Q: What does M06-SX give for rhombohedral Li₂CdSnBr₆ (No. 146) (+0.75% biaxial strain in the (10-10) plane)?
A: The computed smallest direct gap is 3.816 eV.